compound & case & method & remark & result \\
\hline
bare α-Al$_2$O$_3$(1$\bar{1}$02) slab & ordered monolayer of the phosphonic acid C8H19O3P (R-PO(OH)2 → RPO3H* + H*, R = octyl, H* on a surface anion), 4.11 molecules per nm², 1 per cell & r²SCAN+rVV10 on rev-vdW-DF2 geometries & this kind of calculation missed its lab check; such changes were mostly too negative & change in work function on coating (the step in the vacuum level, with no band bending) -1.12 eV \\
bare Ti(0001) & ordered monolayer of the amine C18H39N (R-NH2 → RNH2*, R = octadecyl), 5.39 molecules per nm², 2 per cell & r²SCAN+rVV10 on rev-vdW-DF2 geometries & this kind of calculation missed its lab check; r2SCAN+rVV10's magnetism here may be an artefact; such changes were mostly too negative; without spin, though the layer may be magnetic; its size may be too small, as electrons may leak into the layer & change in work function on coating -3.13 eV \\
bare Cu(100) & ordered monolayer of the alcohol C8H18O (R-OH → RO* + ½ H2, R = octyl), 5.26 molecules per nm², 2 per cell & r²SCAN+rVV10 on rev-vdW-DF2 geometries & this kind of calculation missed its lab check; such changes were mostly too negative & change in work function on coating -1.31 eV \\
clean Pd(111) & ordered monolayer of the amine C8H19N (R-NH2 → RNH2*, R = octyl), 3.81 molecules per nm², 1 per cell & rev-vdW-DF2 & this kind of calculation missed its lab check; r2SCAN+rVV10's magnetism here may be an artefact; such changes were mostly too negative & change in work function on coating -2.74 eV \\
bare rutile TiO2(110) & ordered monolayer of the alcohol C12H26O (R-OH → RO* + H*, R = dodecyl, H* on a surface anion), 3.49 molecules per nm², 2 per cell & optB88-vdW on rev-vdW-DF2 geometries & this kind of calculation missed its lab check; sensitive to the slab's thickness; such changes were mostly too negative; protons moved, so the layer isn't quite the equation's product & change in work function on coating (the step in the vacuum level, with no band bending) -1.68 eV \\
clean (100) facet of ZrN & ordered monolayer of the carboxylic acid C9H18O2 (R-COOH → RCOO* + ½ H2, R = octyl), 3.82 molecules per nm², 2 per cell & BEEF-vdW on rev-vdW-DF2 geometries & this kind of calculation missed its lab check; such changes were mostly too negative & change in work function on coating 0.24 eV \\
bare Au(111) & ordered monolayer of the alcohol C10H5F17O (R-OH → RO* + ½ H2, R = 1H,1H,2H,2H-perfluorodecyl), 2.75 molecules per nm², 1 per cell & rev-vdW-DF2 & this kind of calculation missed its lab check; such changes were mostly too negative; without the herringbone reconstruction & change in work function on coating 0.56 eV \\
Si(111), with one OH on each top Si atom & ordered monolayer of the silanetriol C18H40O3Si (O-H* + R-Si(OH)3 → O-Si(OH)2R* + H2O, R = octadecyl), 3.91 molecules per nm², 2 per cell & rev-vdW-DF2 & this kind of calculation missed its lab check; such changes were mostly too negative; the silanes aren't cross-linked & change in work function on coating (the step in the vacuum level, with no band bending) 0.17 eV \\
bare Ag(111) & ordered monolayer of the carboxylic acid C3H6O2 (R-COOH → RCOO* + ½ H2, R = ethyl), 3.97 molecules per nm², 2 per cell & optB88-vdW on rev-vdW-DF2 geometries & this kind of calculation missed its lab check; such changes were mostly too negative; noisy by about 0.05 eV & change in work function on coating -0.44 eV \\
bare wurtzite ZnO(10$\bar{1}$0) & ordered monolayer of the phosphonic acid C11H25O4P (R-PO(OH)2 → RPO3H* + H*, R = 11-hydroxyundecyl, H* on a surface anion), 2.39 molecules per nm², 2 per cell & optB88-vdW on rev-vdW-DF2 geometries & this kind of calculation missed its lab check; such changes were mostly too negative; protons moved, so the layer isn't quite the equation's product & change in work function on coating (the step in the vacuum level, with no band bending) 0.26 eV \\
clean Ni(111) & ordered monolayer of the phosphonic acid C11H23O3P (R-PO(OH)2 → RPO3H* + ½ H2, R = undec-10-enyl), 3.21 molecules per nm², 1 per cell & r²SCAN+rVV10 on rev-vdW-DF2 geometries & this kind of calculation missed its lab check; such changes were mostly too negative & change in work function on coating -0.75 eV \\
clean W(110) & ordered monolayer of the carboxylic acid C12H22O2 (R-COOH → RCOO* + ½ H2, R = undec-10-enyl), 4.04 molecules per nm², 2 per cell & optB88-vdW on rev-vdW-DF2 geometries & this kind of calculation missed its lab check; such changes were mostly too negative; noisy by about 0.05 eV; a carboxylate has bent over, and binds through its carbon too & change in work function on coating -1.26 eV \\
α-quartz SiO2(10-10) with 7.6 vicinal silanols per nm² & ordered monolayer of the silanetriol C10H7F17O3Si (O-H* + R-Si(OH)3 → O-Si(OH)2R* + H2O, R = 1H,1H,2H,2H-perfluorodecyl), 3.82 molecules per nm², 1 per cell & rev-vdW-DF2 & this kind of calculation missed its lab check; such changes were mostly too negative; the silanes aren't cross-linked & change in work function on coating (the step in the vacuum level, with no band bending) 2.05 eV \\
clean Co(0001) & ordered monolayer of the thiol C6H5F9S (R-SH → RS* + ½ H2, R = 1H,1H,2H,2H-perfluorohexyl), 3.17 molecules per nm², 1 per cell & BEEF-vdW on rev-vdW-DF2 geometries & this kind of calculation missed its lab check; such changes were mostly too negative & change in work function on coating -0.52 eV \\
clean Re(0001) & ordered monolayer of the phosphonic acid C10H6F17O3P (R-PO(OH)2 → RPO3H* + ½ H2, R = 1H,1H,2H,2H-perfluorodecyl), 3.81 molecules per nm², 1 per cell & r²SCAN+rVV10 on rev-vdW-DF2 geometries & this kind of calculation missed its lab check; such changes were mostly too negative & change in work function on coating -0.53 eV \\
($\bar{1}$11) face of bare monoclinic ZrO$_2$ & ordered monolayer of the alcohol C8H18O (R-OH → RO* + H*, R = octyl, H* on a surface anion), 2.25 molecules per nm², 1 per cell & r²SCAN+rVV10 on rev-vdW-DF2 geometries & this kind of calculation missed its lab check; such changes were mostly too negative & change in work function on coating (the step in the vacuum level, with no band bending) -1.02 eV \\
β-Ga$_2$O$_3$, clean (010) surface & ordered monolayer of the carboxylic acid C5H10O2 (R-COOH → RCOO* + H*, R = butyl, H* on a surface anion), 4.37 molecules per nm², 3 per cell & optB88-vdW on rev-vdW-DF2 geometries & this kind of calculation missed its lab check; such changes were mostly too negative & change in work function on coating (the step in the vacuum level, with no band bending) -1.66 eV \\
clean (110) facet of RuO$_2$ & ordered monolayer of the phosphonic acid C4H11O3P (R-PO(OH)2 → RPO3H* + H*, R = butyl, H* on a surface anion), 2.55 molecules per nm², 1 per cell & optB88-vdW on rev-vdW-DF2 geometries & this kind of calculation missed its lab check; r2SCAN+rVV10's magnetism here may be an artefact; such changes were mostly too negative; noisy by about 0.05 eV; without spin, though the layer may be magnetic & change in work function on coating -0.74 eV \\
bare Al(111) & ordered monolayer of the carboxylic acid C7H5F9O2 (R-COOH → RCOO* + ½ H2, R = 1H,1H,2H,2H-perfluorohexyl), 2.9 molecules per nm², 1 per cell & optB88-vdW on rev-vdW-DF2 geometries & this kind of calculation missed its lab check; such changes were mostly too negative; noisy by about 0.05 eV; a thicker slab binds a little more weakly & change in work function on coating -0.50 eV \\
clean (100) facet of MgO & ordered monolayer of the carboxylic acid C13H26O2 (R-COOH → RCOO* + H*, R = dodecyl, H* on a surface anion), 3.25 molecules per nm², 2 per cell & r²SCAN+rVV10 on rev-vdW-DF2 geometries & this kind of calculation missed its lab check; such changes were mostly too negative & change in work function on coating (the step in the vacuum level, with no band bending) 0.85 eV \\
4H-SiC(0001):OH, with a 1:1 ratio of OH to top-layer Si atoms & ordered monolayer of the aminosilane C12H29NSi (O-H* + R-SiMe2(NMe2) → O-SiMe2R* + HNMe2, R = octyl), 3.05 molecules per nm², 1 per cell & BEEF-vdW on rev-vdW-DF2 geometries & this kind of calculation missed its lab check; on the hexagonally stacked one of this polytype's two terraces; such changes were mostly too negative; the uncoated slab has two close forms, which differ in work function & change in work function on coating (the step in the vacuum level, with no band bending) -0.05 eV \\
bare Rh(111) & ordered monolayer of the carboxylic acid C13H10O2 (R-COOH → RCOO* + ½ H2, R = biphenyl-4-yl), 3.22 molecules per nm², 1 per cell & rev-vdW-DF2 & this kind of calculation missed its lab check; such changes were mostly too negative & change in work function on coating -1.42 eV \\
clean (100) facet of TiC & ordered monolayer of the phosphonic acid C8H19O3P (R-PO(OH)2 → RPO3H* + ½ H2, R = octyl), 3.57 molecules per nm², 1 per cell & rev-vdW-DF2 & this kind of calculation missed its lab check; such changes were mostly too negative & change in work function on coating -0.18 eV \\
bare TiN(100) & ordered monolayer of the sulfonic acid C18H38O3S (R-SO3H → RSO3* + ½ H2, R = octadecyl), 4.48 molecules per nm², 2 per cell & BEEF-vdW on rev-vdW-DF2 geometries & this kind of calculation missed its lab check; such changes were mostly too negative & change in work function on coating 0.86 eV \\
bare tetragonal SrTiO3(001), SrO-ended & ordered monolayer of the carboxylic acid C19H38O2 (R-COOH → RCOO* + H*, R = octadecyl, H* on a surface anion), 4.95 molecules per nm², 3 per cell & BEEF-vdW on rev-vdW-DF2 geometries & this kind of calculation missed its lab check; such changes were mostly too negative & change in work function on coating (the step in the vacuum level, with no band bending) 2.18 eV \\
adsorbate-free hexagonal-phase La$_2$O$_3$(0001) & ordered monolayer of the carboxylic acid C19H38O2 (R-COOH → RCOO* + H*, R = octadecyl, H* on a surface anion), 2.99 molecules per nm², 2 per cell & rev-vdW-DF2 & this kind of calculation missed its lab check; such changes were mostly too negative; includes a rearrangement of the surface & change in work function on coating (the step in the vacuum level, with no band bending) -0.88 eV \\
(001) face of bare monoclinic HfO$_2$ & ordered monolayer of the carboxylic acid C12H25NO2 (R-COOH → RCOO* + H*, R = 11-aminoundecyl, H* on a surface anion), 2.53 molecules per nm², 2 per cell & r²SCAN+rVV10 on rev-vdW-DF2 geometries & this kind of calculation missed its lab check; such changes were mostly too negative; the surface may rebuild to a lower form; includes a rearrangement of the surface & change in work function on coating (the step in the vacuum level, with no band bending) -1.46 eV \\
bare GaN(10-10) & ordered monolayer of the sulfonic acid C6H6O3S (R-SO3H → RSO3* + H*, R = phenyl, H* on a surface anion), 2.43 molecules per nm², 2 per cell & optB88-vdW on rev-vdW-DF2 geometries & this kind of calculation missed its lab check; such changes were mostly too negative & change in work function on coating (the step in the vacuum level, with no band bending) -0.60 eV \\
bare Ta(110) & ordered monolayer of the thiol C12H23F3S (R-SH → RS* + ½ H2, R = 12,12,12-trifluorododecyl), 4.35 molecules per nm², 1 per cell & BEEF-vdW on rev-vdW-DF2 geometries & this kind of calculation missed its lab check; such changes were mostly too negative & change in work function on coating -1.03 eV \\
bare θ-TaN(0001), ending in Ta & ordered monolayer of the carboxylic acid C19H38O2 (R-COOH → RCOO* + ½ H2, R = octadecyl), 3.84 molecules per nm², 2 per cell & optB88-vdW on rev-vdW-DF2 geometries & this kind of calculation missed its lab check; such changes were mostly too negative; noisy by about 0.05 eV; a carboxylate has bent over, and binds through its carbon too; a packing with broken molecules is lower, so the layer may not last & change in work function on coating -2.29 eV \\